DFT results

Calculations on Bi_Si in ε-iron monosilicide in P2_13 (1 in 16) with OFR2 (remark: doubtful: the moment doesn't fit the electron count, so bands are partly filled on this k-mesh) yield a net spin magnetic moment per cell of 13.59 Bohr magnetons and a maximum local spin moment of 1.109 Bohr magnetons.

Calculations on Nb_Se in beta-indium(II) selenide (1 in 16) with BEEF-vdW (remark: doubtful: it includes the strain energy of another functional's geometry) yield a ΔE_sub of 4.57 eV.

With r²SCAN, we obtain for Li substituting for Ga (site 2 of 2) in Ag12Ga3Sn in P4/mmm (1 in 6) (remark: doubtful: the k-mesh, or the interpolation on it, may be too coarse) a unit cell dimension a of 4.125 Å and a unit-cell parameter c of 16.34 Å.

With optB88-vdW, we obtain for neutral Al_Nb in Ti2NbAl9 in I4/mmm (48-atom cell, from the pure elements) (remark: doubtful: it includes the strain energy of another functional's geometry) an E_f of 2.22 eV.

With GGA-PBEsol, we obtain for the (100) surface of Sr3AsSb in Pmmn (9.5 Å film) a CBM depth below vacuum of 2.67 eV.

Calculations on a free-standing 2D crystal of NbMoS3Se in Pm (4 layers) with LDA (remark: doubtful) yield an E_vac − EF of 6.10 eV.

Calculations on a (10-10) film of RhIn2 (about 13 Å thick) with HSE12s yield an E_vac − EF of 4.17 eV.

Calculations on Zn substituting for Al (next to 6 Al, 2 Fe and 4 La) in LaFeAl4 in Pmma (1 in 16) with PET-OMAD-S (machine-learned potential) yield a ΔE_sub of 0.33 eV.